Relaxed structures from a DFT study of the gas-phase silylation Ir(hfac)(CO)2 + SiH4 → Ir(SiH3)(CO)2 + Hhfac; Hhfac: hexafluoroacetylacetone (enol), hfac: hexafluoroacetylacetonate

They can include metastable forms and fragments. Learned potentials proposed many of the starting structures.

An intermediate (7 C, 6 F, 5 H, 1 Ir, 4 O and 1 Si atoms, singlet), relaxed in ωB97X-D3(BJ):
24
pbc="F F F"
Ir 0.437 0.991 -1.068
C 1.08 1.282 -2.782
O 1.508 1.455 -3.823
C -1.42 1.704 -1.389
O -2.428 2.189 -1.555
O -0.116 -1.131 -1.334
C -0.366 -1.917 -0.399
C -0.452 -1.645 0.982
H -0.675 -2.464 1.66
C -0.302 -0.368 1.516
O -0.041 0.726 0.939
C -0.486 -0.172 3.038
F -1.499 0.678 3.268
F 0.627 0.347 3.573
F -0.757 -1.32 3.677
C -0.639 -3.364 -0.883
F -1.756 -3.384 -1.628
F -0.803 -4.228 0.131
F 0.379 -3.798 -1.637
Si 1.299 3.11 -0.501
H 2.428 3.521 -1.38
H 1.938 0.542 -0.701
H 0.264 4.179 -0.607
H 1.778 3.066 0.903
